When a Zn atom (neighbours O at 1.90, 1.93 and 2.13 Å; nearest metal Ga at 2.75 Å; 1.7 Å from the defect) at an O vacancy (charge +1; the missing O was bonded to 1 In and 2 Zn; nearest metals Zn at 1.7 Å, In at 2.2 Å, Zn at 2.3 Å, Zn at 3.7 Å and In at 4.0 Å) in amorphous InGaZnO4 of low density (5.24 g/cm³) is calculated with HSE06 on r2SCAN geometries (remark: a learned potential made the glass; this form is never the stable one in HSE06), the N$_s$↑ − N$_s$↓ in the atom's PAW sphere is 0.036 electrons, the p-electron spin moment of the atom within its PAW sphere is 0.041 electrons and the d-orbital spin population in the atom's PAW sphere is 0.006 electrons.